DFT results

At the HSE level, beta-GaS (space group P63/mmc) shows a calculated energy band gap of 2.27 eV. When it is measured, the band gap is 2.5 eV.
At the GGA-PBEsol level, the (010) surface of TaWO4 (space group Cmmm) (7.0 Å film) shows a calculated energy band gap of 0.00 eV.